{"formula": "B substituting for Si at the coincidence interface of C54 TiSi2(001) with bcc Ta(110)", "case": "one solute atom per 1.18 nm², matched at 6:15 surface cells, rotated by 10.7°, Ta strained by 1.6% and 0.2%, with a the shortest axis and c the longest", "xc": "r²SCAN", "remark": "not checked against measurements; an idealized interface, with no sites tried inside the Ta; may depend strongly on the coverage; the conductor would break within itself first", "free-surface segregation energy from a substitutional site in bulk TiSi2 (negative if bound) (solute on the TiSi2 fracture surface) [eV]": -2.09}